Task: estimate the r2SCAN+D3(BJ) result for a neutral Al vacancy (next to 5 As) in GaAl5N3As3 (space group P1) (24-atom cell, from the pure elements) (remark: doubtful: it includes the strain energy of another functional's geometry).
Answer: E_f 0.64 eV

Q: What does PET-OMAD-S (machine-learned potential) give for a neutral Te vacancy (site 3 of 5) in triclinic titanium telluride (Ti3Te5) (space group P-1) (32-site supercell, μ_Te at the Te-rich limit)?
A: The E_f is 2.86 eV.

Q: What does optB88-vdW give for a neutral S vacancy (site 3 of 3) in trigonal MoS3Se5W3 (space group P3m1) (36-atom host supercell, chemical potentials taken from the elemental phases) (remark: doubtful: it includes the strain energy of another functional's geometry)?
A: The E_f is 3.67 eV.

Q: What does vdW-DF give for the neutral Sn self-interstitial in trigonal tin platinum sulfide (Sn3Pt2S10) (space group P-3m1) (45-atom host supercell, chemical potentials taken from the elemental phases) (remark: doubtful: it includes the strain energy of another functional's geometry)?
A: The E_f is 1.71 eV.

Task: estimate the DFT-PBEsol result for a neutral Pt-on-Hf antisite defect in CrB-type HfPt (24-site supercell, μ_Hf at the Hf-rich limit).
Answer: E_f 3.97 eV

Q: What does PET-OMat-S (machine-learned potential) give for a neutral Al vacancy (site 1 of 3) in InAl3PAs3 (space group P3m1) (32-atom cell, from the pure elements)?
A: The E_f is 4.11 eV.

Q: What does DFT (r2SCAN) give for a neutral H interstitial in tetragonal intermetallic NbNi14Zn (space group P4/mmm) (32-atom host supercell, chemical potentials taken from the elemental phases)?
A: The E_f is 0.01 eV.

Task: estimate the hybrid DFT (HSE06) result for a neutral Cu vacancy in cubic ClCu6InO8 (space group Fm-3m) (32-atom host supercell, chemical potentials taken from the elemental phases) (remark: doubtful: it includes the strain energy of another functional's geometry).
Answer: E_f 2.30 eV

Task: estimate the PET-OMat-S (machine-learned potential) result for a neutral Bi-on-Ca antisite defect in trigonal intermetallic CaCuBi (space group P31m) (27-atom host supercell, chemical potentials taken from the elemental phases).
Answer: E_f 2.49 eV

Task: estimate the SevenNet-l3i5 (machine-learned potential) result for a neutral Ag vacancy in Au2Ag (space group I4/mmm) (27-atom cell, Ag-rich).
Answer: E_f 0.71 eV

Q: What does r2SCAN+D3(BJ) give for a neutral Ga vacancy (4-fold site) in trigonal AsGa4In2N5 (space group P3) (36-atom host supercell, chemical potentials taken from the elemental phases)?
A: The E_f is 7.66 eV.

Task: estimate the DFT (r2SCAN) result for a neutral O vacancy (site 3 of 4) in ScAgV2O7 (space group C2) (33-atom cell, from the pure elements).
Answer: E_f 4.43 eV

Q: What does DFT-PBEsol give for a neutral S vacancy in GdSF (space group P4/nmm) (24-atom cell, from the pure elements)?
A: The E_f is 3.80 eV.

Q: What does PET-OMAD-S (machine-learned potential) give for a neutral W-on-Be antisite defect (site 2 of 2) in C14 Be2W (space group P6_3/mmc) (36-site supercell, μ_Be at the Be-rich limit)?
A: The E_f is 4.06 eV.

Task: estimate the DFT-PBEsol result for a neutral Si vacancy (site 2 of 2) in tetragonal AsSi5Y8 (space group I-4) (28-atom host supercell, chemical potentials taken from the elemental phases).
Answer: E_f 2.66 eV

Task: estimate the vdW-DF-cx result for a neutral Al-on-Y antisite defect in tetragonal intermetallic YSc2Al (space group P4/mmm) (32-atom host supercell, chemical potentials taken from the elemental phases) (remark: doubtful: it includes the strain energy of another functional's geometry).
Answer: E_f 0.06 eV

Q: What does HSE06+D3(BJ) give for a neutral Se vacancy (site 4 of 4) in trigonal HfPt4S2Se8 (space group P-3m1) (45-atom host supercell, chemical potentials taken from the elemental phases) (remark: doubtful: it includes the strain energy of another functional's geometry)?
A: The E_f is 2.44 eV.

Task: estimate the DFT-PBEsol result for a neutral Mo vacancy (site 3 of 4) in TiMo7 (space group P4/mmm) (32-atom cell, Mo-rich).
Answer: E_f 3.95 eV

Q: What does r2SCAN+rVV10 give for a neutral Cr vacancy in CrFe2GaC (space group P4/mmm) (30-atom cell, from the pure elements)?
A: The E_f is 1.25 eV.

Task: estimate the DFT-PBEsol result for a neutral Bi-on-Zr antisite defect in cubic intermetallic ZrBi (space group P2_13) (32-site supercell, μ_Zr at the Zr-rich limit).
Answer: E_f 3.18 eV

Q: What does MACE-MPA-0 (machine-learned potential) give for a neutral Ne interstitial in hexagonal intermetallic Hf3Ti2In3 (space group P6_3/mcm) (32-atom host supercell, chemical potentials taken from the elemental phases)?
A: The E_f is 0.33 eV.

Q: What does r2SCAN+SOC give for a neutral Si vacancy (site 1 of 5) in Ge6Si5C (space group Pm) (72-atom cell, from the pure elements) (remark: doubtful: it includes the strain energy of another functional's geometry)?
A: The E_f is 2.27 eV.

Q: What does SevenNet-0 (machine-learned potential) give for a neutral Li vacancy in cubic cesium lithium yttrium iodide (Cs2LiYI6) (space group Fm-3m) (40-atom host supercell, chemical potentials taken from the elemental phases)?
A: The E_f is 1.35 eV.

Task: estimate the PET-OMat-S (machine-learned potential) result for a neutral Sr vacancy (17-fold site) in monoclinic intermetallic Sr3Ag8In3 (space group C2/m) (28-atom host supercell, chemical potentials taken from the elemental phases).
Answer: E_f 2.51 eV

Task: estimate the PET-MAD-S 1.6+D3(BJ) (machine-learned potential) result for a neutral Cd vacancy (site 5 of 6) in monoclinic Cd6SSeTe4 (space group Cm) (24-atom host supercell, chemical potentials taken from the elemental phases).
Answer: E_f 3.19 eV

Task: estimate the WC result for a neutral S vacancy (site 2 of 8) in Cd3ZnS4 (space group P3m1) (48-atom cell, from the pure elements) (remark: doubtful: it includes the strain energy of another functional's geometry).
Answer: E_f 3.24 eV

Q: What does rev-vdW-DF2 give for a neutral Se vacancy (site 2 of 2) in trigonal Pt3S2Se2Te2 (space group P3m1) (36-atom host supercell, chemical potentials taken from the elemental phases)?
A: The E_f is 1.92 eV.

Q: What does DFT (r2SCAN) give for a neutral La vacancy (20-fold site) in LaPtNi2 (space group C2/m) (36-atom cell, from the pure elements)?
A: The E_f is 2.29 eV.

Task: estimate the DFT (LDA) result for a neutral C interstitial in rhombohedral As3GeTe3Y8 (space group R-3m) (30-atom host supercell, chemical potentials taken from the elemental phases) (remark: doubtful: it includes the strain energy of another functional's geometry).
Answer: E_f 0.11 eV

Task: estimate the PET-OMat-S (machine-learned potential) result for a neutral In-on-Ni antisite defect (site 1 of 2) in hexagonal intermetallic Ni6InSn (space group P-6m2) (24-atom host supercell, chemical potentials taken from the elemental phases).
Answer: E_f 0.89 eV

Task: estimate the DFT-PBEsol result for a neutral Ti vacancy in trigonal Ge2Hf3SiTi3 (space group P31m) (27-atom host supercell, chemical potentials taken from the elemental phases).
Answer: E_f 3.24 eV

Q: What does MS1 give for a neutral Sn-on-Si antisite defect (site 1 of 3) in trigonal Ge5Si3Sn4 (space group P3m1) (36-atom host supercell, chemical potentials taken from the elemental phases) (remark: doubtful: it includes the strain energy of another functional's geometry)?
A: The E_f is 0.10 eV.